DFT results

1. diffusion of the pair of substitutional Zn and a vacancy on Ru sites along the Σ3 (111)[1-10] symmetric tilt grain boundary in CsCl-type RuAl: DFT-PBEsol (remark: not checked against measurements) defect segregation energy with respect to bulk RuAl (negative = bound) -1.12 eV